First-principles data

SCAN+rVV10 predicts that In2Al2BP5 (space group Cm, No. 8) has a hole effective mass (harmonic mean over directions) of 0.270 m0. LDA predicts that C10H6Tl2F4N4 (space group C2/m) (at 2 GPa) (remark: doubtful) has a hole effective mass (harmonic mean over directions) of 2.154 m0. r2SCAN+D4 gives IAtCl2 (space group P-1) a hole effective mass (harmonic mean over directions) of 1.010 m0. PBEsol+D3 gives RbAuTeSe2 (space group C2/c) (remark: doubtful: the gap is so narrow that the bands may be inverted) a hole effective mass (harmonic mean over directions) of 0.490 m0. r2SCAN+rVV10 predicts that In2PbCl2Br2 (space group C2/m, No. 12) has a hole effective mass (harmonic mean over directions) of 0.673 m0. rVV10 gives C6H18B3Cl6N3Pb3 (space group R3c, No. 161) (remark: doubtful) a hole effective mass (harmonic mean over directions) of 1.563 m0. GLLB-SC predicts that ZnSnN2 (space group Pna21, No. 33) (at the lattice parameters of ZnGeN2) has a hole effective mass (harmonic mean over directions) of 0.387 m0. r²SCAN predicts that CsRb3P2Br10 (space group Pmm2) (at 1 GPa) has a hole effective mass (harmonic mean over directions) of 1.593 m0. vdW-DF-C09 predicts that Ba4YSbO8 (space group Cmmm) has a hole effective mass (harmonic mean over directions) of 2.886 m0. r2SCAN+D3(BJ) predicts that C12H10CuN12 (space group P-1, No. 2) ((001) plane strained biaxially by -0.75%) (remark: doubtful) has a hole effective mass (harmonic mean over directions) of 3.667 m0. SCAN+rVV10 gives Cs2PdF6 (space group Fm-3m, No. 225) a hole effective mass (harmonic mean over directions) of 4.315 m0. r2SCAN+rVV10 predicts that ZrPt2S4Se2 (space group P3m1) has a hole effective mass (harmonic mean over directions) of 1.113 m0 and an optical transition energy (median) of 2.715 eV.